DFT results

| Formula | Space group | System | Functional | Remark | Result |
|---|---|---|---|---|---|
| WMo$_2$Se$_6$ | Cm | free-standing 2D crystal, 1 layer thick | HSE06@PBE | - | IP 5.4 eV |
| LaNb$_2$Al$_4$ | I4/mmm | niobium-site tantalum (Ta$_{Nb}$), site fraction 1/8 | DFT-r2SCAN | - | unit-cell edge length a 7.040 Å; lattice parameter c 5.479 Å; mean dopant-site bond length (CN = 10) 2.858 Å; per-atom volume change ΔV/V$_0$ -0.023 % |
| TiWSi | Pnma | neutral Si-on-W antisite, 24-atom cell, from the pure elements | DFT-PBEsol | - | E$_f$ 0.8 eV |
| MgMnC2O6 | R-3 | neutral C vacancy, 40-atom cell | DFT-PBEsol | - | total magnetic moment per cell 16 μB; largest local magnetic moment (spin contribution) 4.154 μB |
| B7P2As3Sb2 | R3m | Ni substituting for B (next to 1 As and 3 P), 1 in 28 | AM05 | doubtful: it includes the strain energy of another functional's geometry | energy of substitution 0.8 eV |
| Sc4SbTe3 | I4/mmm | - | r2SCAN-L | - | density of states within about 0.4 eV of the Fermi energy 0.679 states/eV per atom |
| BaMnWO$_6$ | P312 | (11-20) slab, film thickness 10.2 Å | DFT-HSE06 | - | conduction band minimum below the vacuum level 4.2 eV |
| SiN | Pnnm | - | RPA@r2SCAN | - | enthalpy of formation -0.9 eV/atom |